Calculations on NiRu₂Ti (space group P4/mmm) with GGA-PBEsol yield a cell volume per atom of 12.9 A^3/atom.
With r²SCAN, we obtain for In₄NSb₃ (space group P3m1) a DOS near E_F (about ±0.2 eV) of 0.165 states/eV per atom.